Simulation summary

cubic trihafnium tetranitride
functional: DFT-r2SCAN
modulus of rigidity: 117 GPa
elastic modulus: 298 GPa

CaTh$_{4}$Ge$_{5}$ (space group I4/m, No. 87)
functional: DFT-r2SCAN
mass density: 7.80 g/cm³
formation energy ΔE$_{cp}$ relative to the most competing phases: 128 meV per atom
cohesive energy: 5.27 eV/atom
density of states at the Fermi level: 0.92 per eV per atom

K$_{2}$CuVSe$_{4}$ (space group Fddd, No. 70)
functional: r2SCAN+rVV10
magnetic moment per atom: 0.00 μB per atom

NiPt$_{17}$S$_{36}$ (space group P$\bar{1}$, No. 2)
functional: HSE06+D3
mean atomic volume: 17.9 Å³ per atom

Ta2Co3Al (space group P63/mmc)
functional: DFT-r2SCAN
root-mean-square band velocity at E$_{F}$: 2.38 10⁵ m/s
ω$_{p}$,a: 2.96 eV
ω$_{p}$ (E ∥ b): 2.96 eV
ω$_{p}$,c: 2.59 eV

K3SrY2Sc6Ni6Bi7Se3 (space group R3m)
functional: DFT-r2SCAN
mean atomic volume: 26.6 Å³ per atom

LuMo(PO$_{4}$)$_{3}$ (space group P2$_{1}$/c, No. 14)
functional: DFT-r2SCAN
mass density: 3.86 g/cm³
formation energy ΔE$_{cp}$ relative to the most competing phases: 23 meV per atom
cohesive energy: 5.74 eV/atom

LiYHf5Zr10O30 (space group P1)
functional: DFT-r2SCAN
formation enthalpy: -3.58 eV/atom

TlBi4In7S18 (space group Pm), neutral S vacancy, S-rich
functional: HSE06+D3
formation energy E$_{f}$: 0.78 eV

B$_{7}$O$_{2}$N$_{5}$F$_{2}$ (space group P2$_{1}$, No. 4)
functional: r2SCAN+rVV10
bulk modulus K: 49 GPa

Sr$_{6}$HfO$_{8}$ (space group Fm$\bar{3}$m, No. 225)
functional: SCAN
calculated smallest direct band-gap energy E$_{g}$,dir: 3.99 eV

Mg$_{4}$ZrN$_{4}$ (space group P$\bar{1}$, No. 2)
functional: DFT-r2SCAN
magnetic moment per atom: 0.00 μB per atom